crystal	case	functional	Ba-O bond length (avg.) [Å]	Ba-B bond length (avg.) [Å]	minimum intermolecular H–H distance [Å]	shortest intermolecular d(B···H) [Å]	shortest intermolecular d(C···H) [Å]
solid Ba(diglyme)(C2H12B2N)2 (C2H12B2N has SMILES [BH3-][N+]([BH3-])(C)C)	molecular crystal, space group Pnma, 4 formula units per primitive cell, hypothetical packing copied from the Ca analogue	rev-vdW-DF2	2.768	3.147	2.05	2.76	2.83